Task: estimate the r2SCAN+rVV10 on r2SCAN geometries result for cleavage on the (111) plane of Ir3Ta (Pm-3m, cubic) (Cu₃Au-type, interplanar spacing 2.25 Å at the cut, Ir and Ta exposed on both fracture surfaces) (remark: not checked against measurements).
Answer: work of cleavage into two relaxed (1×1) surfaces 6.66 J m⁻², rigid decohesion energy (sum over both surfaces, no relaxation) 6.93 J m⁻² and rigid-block cohesive strength estimated at the separation of maximum traction in r2SCAN 47.2 GPa

Task: estimate the HSE06 on r2SCAN geometries result for cleavage on the (111) plane of SeZn (F-43m, cubic) (interlayer spacing 2.45 Å at the cut, Zn termination on one face and Se on the other) (remark: not checked against measurements; may depend on the slab's thickness).
Answer: work of cleavage into two relaxed (1×1) surfaces 2.60 J m⁻²

Task: estimate the r2SCAN+rVV10 on r2SCAN geometries result for cleavage through a sheet of Sn on Cu sites in the (111) plane of Cu (Fm-3m, cubic) (1 Sn per primitive in-plane unit cell (planar density 18.09 × 10¹⁴ cm⁻²), electrically neutral cell, fracture plane between layers originally 2.06 Å apart) (remark: not checked against measurements).
Answer: energy per unit cross-sectional area to cleave into two relaxed surfaces 1.80 J m⁻²

Task: estimate the RPBE on rescaled r2SCAN geometries result for cleavage on the (101) plane of Al3V (I4/mmm, tetragonal) (D022 structure, cut plane spacing 0.85 Å, both fracture faces Al-terminated) (remark: not checked against measurements; may be of another magnetic state).
Answer: work of cleavage into two relaxed (1×1) surfaces 3.74 J m⁻², rigid decohesion energy (sum over both surfaces, no relaxation) 3.79 J m⁻² and rigid-block cohesive strength estimated at the separation of maximum traction in r2SCAN 23.3 GPa

Q: What does RPBE on rescaled r2SCAN geometries give for cleavage on the (10-10) plane of Cd (P63/mmc) (cut between atomic planes 1.71 Å apart, reconstructed in a cell of 2.96 × 11.61 Å) (remark: not checked against measurements; may depend on the slab's thickness)?
A: The ideal work of separation to form two relaxed surfaces in the most favorable configuration found with r2SCAN is 0.602 J m⁻².